DFT results

According to r2SCAN shifted to the HSE06 gap, Pm2P3N7 (space group #15) (remark: 4f levels left out) has an E_onset (direct absorption, α = 1/μm) of 4.05 eV, a calculated absorption threshold measured from the band-gap energy of 0.28 eV, an E_onset (direct absorption, α = 10/μm) of 4.64 eV, an optical absorption coefficient for vertical transitions at a wavelength of 589 nm of 0.00 per μm and an ideal solar conversion efficiency of a 0.5 micron thick PV cell without phonon-assisted absorption of 0.0 %.
According to r2SCAN shifted to the HSE06 gap, CsBePO4 (space group Pnma) has an E_onset (direct absorption, α = 1/μm) of 8.31 eV, a calculated absorption threshold measured from the band-gap energy of 1.19 eV, an E_onset (direct absorption, α = 10/μm) of 8.75 eV, an optical absorption coefficient for vertical transitions at a wavelength of 589 nm of 0.00 per μm and an ideal solar conversion efficiency of a 0.5 micron thick PV cell without phonon-assisted absorption of 0.0 %.
According to r2SCAN shifted to the HSE06 gap, LuBi3O6 (space group #148) has an E_onset (direct absorption, α = 1/μm) of 3.58 eV, a calculated absorption threshold measured from the band-gap energy of 0.13 eV, an E_onset (direct absorption, α = 10/μm) of 4.01 eV, an optical absorption coefficient for vertical transitions at a wavelength of 589 nm of 0.00 per μm and an ideal solar conversion efficiency of a 0.5 micron thick PV cell without phonon-assisted absorption of 0.9 %.
According to r2SCAN shifted to the HSE06 gap, CaMg7Si8O24 (space group P1) has an E_onset (direct absorption, α = 1/μm) of 7.02 eV, a calculated absorption threshold measured from the band-gap energy of 0.30 eV, an E_onset (direct absorption, α = 10/μm) of 8.18 eV, an optical absorption coefficient for vertical transitions at a wavelength of 589 nm of 0.00 per μm and an ideal solar conversion efficiency of a 0.5 micron thick PV cell without phonon-assisted absorption of 0.0 %.
According to r2SCAN+rVV10 shifted to the HSE06 gap, C10H12Cl4CoN2 (space group #2) has an E_onset (direct absorption, α = 1/μm) of 3.77 eV, a calculated absorption threshold measured from the band-gap energy of 0.12 eV, an E_onset (direct absorption, α = 10/μm) of 5.70 eV, an optical absorption coefficient for vertical transitions at a wavelength of 589 nm of 0.00 per μm and an ideal solar conversion efficiency of a 0.5 micron thick PV cell without phonon-assisted absorption of 0.3 %.
At the r2SCAN shifted to the HSE06 gap level, BaGaH4I (space group C2/m) shows an E_onset (direct absorption, α = 1/μm) of 4.62 eV, a calculated absorption threshold measured from the band-gap energy of 0.62 eV, an E_onset (direct absorption, α = 10/μm) of 4.95 eV, an optical absorption coefficient for vertical transitions at a wavelength of 589 nm of 0.00 per μm and an ideal solar conversion efficiency of a 0.5 micron thick PV cell without phonon-assisted absorption of 0.0 %.
According to r2SCAN shifted to the HSE06 gap, RbNaAuH3 (space group P63/mmc) has an E_onset (direct absorption, α = 1/μm) of 3.28 eV, a calculated absorption threshold measured from the band-gap energy of 0.48 eV, an E_onset (direct absorption, α = 10/μm) of 3.55 eV, an optical absorption coefficient for vertical transitions at a wavelength of 589 nm of 0.00 per μm and an ideal solar conversion efficiency of a 0.5 micron thick PV cell without phonon-assisted absorption of 2.0 %.
At the r2SCAN+rVV10 shifted to the HSE06 gap level, C8H2Cl2N2O2 (space group #62) shows an E_onset (direct absorption, α = 1/μm) of 2.94 eV, a calculated absorption threshold measured from the band-gap energy of 0.10 eV, an E_onset (direct absorption, α = 10/μm) of 3.10 eV, an optical absorption coefficient for vertical transitions at a wavelength of 589 nm of 0.00 per μm and an ideal solar conversion efficiency of a 0.5 micron thick PV cell without phonon-assisted absorption of 5.4 %.
At the r2SCAN shifted to the HSE06 gap level, Na3IO4 (space group #31) shows an E_onset (direct absorption, α = 1/μm) of 3.23 eV, a calculated absorption threshold measured from the band-gap energy of 0.01 eV, an E_onset (direct absorption, α = 10/μm) of 4.07 eV, an optical absorption coefficient for vertical transitions at a wavelength of 589 nm of 0.00 per μm and an ideal solar conversion efficiency of a 0.5 micron thick PV cell without phonon-assisted absorption of 2.6 %.
According to r2SCAN+rVV10 shifted to the HSE06 gap, RbKSiTeS2 (space group #12) has an E_onset (direct absorption, α = 1/μm) of 3.29 eV, a calculated absorption threshold measured from the band-gap energy of 0.23 eV, an E_onset (direct absorption, α = 10/μm) of 4.14 eV, an optical absorption coefficient for vertical transitions at a wavelength of 589 nm of 0.00 per μm and an ideal solar conversion efficiency of a 0.5 micron thick PV cell without phonon-assisted absorption of 1.9 %.
At the r2SCAN shifted to the HSE06 gap level, Tl(BF4)F (space group #2) shows an E_onset (direct absorption, α = 1/μm) of 4.09 eV, a calculated absorption threshold measured from the band-gap energy of 0.08 eV, an E_onset (direct absorption, α = 10/μm) of 4.40 eV, an optical absorption coefficient for vertical transitions at a wavelength of 589 nm of 0.00 per μm and an ideal solar conversion efficiency of a 0.5 micron thick PV cell without phonon-assisted absorption of 0.0 %.
At the r2SCAN+rVV10 shifted to the HSE06 gap level, CuC10O2N2H8S2 (space group #2) shows an E_onset (direct absorption, α = 1/μm) of 2.97 eV, a calculated absorption threshold measured from the band-gap energy of 0.17 eV, an E_onset (direct absorption, α = 10/μm) of 4.28 eV, an optical absorption coefficient for vertical transitions at a wavelength of 589 nm of 0.00 per μm and an ideal solar conversion efficiency of a 0.5 micron thick PV cell without phonon-assisted absorption of 2.8 %.